formula  space group  theory  result
Ag5CoF8  I-4  r²SCAN+U  average on-site plus induced spin moment μ_s per Co 3 Bohr magnetons
LiMgHgF₆  C2/c  r²SCAN  average on-site plus induced spin moment μ_s per Hg 1 Bohr magnetons
Sc₂Co₃Ir  P6₃/mmc  r²SCAN  average on-site plus induced spin moment μ_s per Co 1.15 Bohr magnetons
calcite-type FeBO3  R-3c  r²SCAN+U  average on-site plus induced spin moment μ_s per Fe 5 Bohr magnetons